Task: estimate the CHGNet 0.3.0 (machine-learned potential) result for tetragonal TaMo4 (I4/m, #87) (+1.2% biaxial strain parallel to (001)) (remark: without LO-TO splitting).
Answer: highest zone-center phonon 142 cm-1

Q: What does r2SCAN+D3(BJ) give for rhombohedral hexabromodisilane (R-3, #148) (pressure: 1 GPa)?
A: The computed smallest direct gap is 4.620 eV.

Q: What does HSE give for trigonal Cd5SnS4Te2 (P3m1, #156)?
A: The volume is 30.0 Å³/atom.

Task: estimate the GGA-PBEsol result for monoclinic SrCa2PbTe4 (P2/m, #10).
Answer: static dielectric constant 19.0

Task: estimate the HSE result for rhombohedral PbAl2HfSe6 (R-3, #148).
Answer: volume 26.6 Å³/atom

Q: What does GGA-PBEsol give for orthorhombic AuAsS (Pnma, #62)?
A: The formation energy is 0.04 eV/atom.

Q: What does DFT-LDA give for SnPbHgO2Cl2 (Cm)?
A: The bulk modulus is 52 GPa.

Q: What does LAK give for monoclinic In3N2As (Cm, #8)?
A: The computed band gap is 0.00 eV.